| Crystal | Space group | Method | Superconducting transition temperature from anisotropic Eliashberg theory with the r2SCAN functional [K] |
|---|---|---|---|
| Ho4CSe3 | Cmmm | anisotropic Eliashberg theory in r2SCAN | 0.2 |
| Ti4N3 | R-3m | anisotropic Eliashberg theory in r2SCAN | 2.9 |
| ZnTi4N5 | I4/m | anisotropic Eliashberg theory in r2SCAN | 6.3 |
| K2Na2Ta3WO12 | R3m | anisotropic Eliashberg theory in r2SCAN | 0.0 |
| Ti2VAl5B16 | P6/mmm | anisotropic Eliashberg theory in r2SCAN | 0.3 |
| Hf3Ti2TaN6 | Cm | anisotropic Eliashberg theory in r2SCAN | 12.2 |
| La6YS8 | Fm-3m | anisotropic Eliashberg theory in r2SCAN | 0.0 |
| Ho2Cu2In | P4/mbm | anisotropic Eliashberg theory in r2SCAN | 1.5 |